| compound | symmetry | functional | result |
|---|---|---|---|
| Ca2Ir2Zn3Ga | Cm | r²SCAN | absorption of a small sphere in water (400 to 700 nm) 17 μm²/μm³; absorption of a small sphere in water (700 to 1350 nm) 5.3 μm²/μm³ |
| Sr4GeP4 | P-43n | r²SCAN+rVV10 | elastic constant (C11) 104 GPa; elastic constant (C12) 27.4 GPa; elastic constant (C44) 29.5 GPa |
| KLi2CeBr6 | R3 | HSE06 | theoretical least direct gap 4.84 eV |
| LaSn | Cmmm | r²SCAN | field gradient Vzz (La) 6.00 ×10²¹ V/m²; field gradient's asymmetry (La) 0.88; quadrupole coupling size (La) 29.9 MHz; highest NQR line (La) 5.87 MHz; field gradient Vzz (Sn) -20.5 ×10²¹ V/m²; field gradient's asymmetry (Sn) 0.28 |
| CsLiZnTe2 | I-4m2 | r²SCAN+rVV10 shifted to the HSE06 gap | theoretical onset above band gap 0.08 eV; onset of direct absorption at 10 per μm 3.18 eV; direct absorption at 589 nm 0.00 per μm; efficiency of an ideal solar cell 0.5 μm thick by direct absorption 11.0 % |
| Rb2CaUS4 | P2/m | r²SCAN+rVV10 | site moments (U) 1.91 μB |
| SrAgAlF6 | P-31c | r²SCAN | energy above hull 45 meV/atom; cohesive energy 4.87 eV/atom; density 4.24 g/cm³ |
| CuCoAs2O7 | P1 | r²SCAN+U | distance to the next valence band of its spin 0.06 eV |
| CaLa4Se5 | I4/m | HSE06 | theoretical band gap 0.0 eV |
| LiHgI3 | Cmc21 | r²SCAN+rVV10 | hole density of states mass 3.2 m_e; effective density of valence states at 300 K 1.5e+20 per cm³; distance to the next valence band 0.00 eV |
| calcium metaphosphate (CaP2O6) | Cc | r²SCAN | electrons per atom (filled shells, P 3p) 1.1; band centre from the valence band top (filled shells, P 3p) -5.52 eV; electrons per atom (filled shells, O 2p) 5.1; band centre from the valence band top (filled shells, O 2p) -2.62 eV |
| MnFe3Ir12 | P4/mmm | r²SCAN | states at the Fermi level per eV per atom of its element (Mn 3d) 0.45; states at the Fermi level per eV per atom of its element (Fe 3d) 0.42; states at the Fermi level per eV per atom of its element (Ir 5d) 0.81 |
| Gd3Ru4Si12 | Cmce | r²SCAN | shear modulus 103 GPa; Young's modulus 253 GPa; Poisson ratio 0.23; density 6.58 g/cm³; hydrostatic bulk modulus 154 GPa; universal anisotropy index 0.04 |
| pyrite-type palladium diantimonide | - | r²SCAN | field gradient Vzz (Pd) -2.24 ×10²¹ V/m²; field gradient's asymmetry (Pd) 0.00; quadrupole coupling size (Pd) 35.7 MHz; highest NQR line (Pd) 10.7 MHz; field gradient Vzz (Sb) 4.93 ×10²¹ V/m²; field gradient's asymmetry (Sb) 0.00 |
| Hf3Pd2CuAl3 | P-62m | r²SCAN | permittivity at 633 nm (ε1) 0.39; permittivity at 633 nm (ε2) 28 |
| MoRu5 | Cm | r²SCAN | mean Bader charge (Mo) 0.73 e; mean Bader charge (Ru) -0.15 e |